Computed values

According to r2SCAN ΔSCF on r2SCAN+rVV10 geometries, an F atom (in F3Si; bonded to Si; one of 2 alike) of reacted SiF4 (split into F3Si (on Hf and O) and F (on Hf)) on fluorinated monoclinic HfO₂(001) surface with 7.6 bridging F atoms per nm² (adsorbate coverage of 0.95 per nm²) (remark: its lab check passed, but had no case like this; one of several forms of this termination; the surface is metastable, as it has a lower form; other products may be lower) has a core-level F 1s binding energy (from the vacuum level of the adsorbate-free surface, calibrated to one measured line) of 693.27 eV.